Calculated properties

rutile GeO2 (P42/mnm), Ni on Ge's site, charge -1, spin 1/2, about D2h symmetry, nucleus: Ge with 6 O at 1.85 to 1.92 Å, 2.84 Å from the atom with the most spin, mean of 2 alike by r2SCAN on HSE06 geometries (remark: the isotropic part lacks core polarization) => isotropic hyperfine coupling A_iso of the ⁷³Ge nucleus 0.42 MHz, ⁷³Ge anisotropic hf coupling A_aniso (A∥ = A_iso + 2A_aniso) -0.13 MHz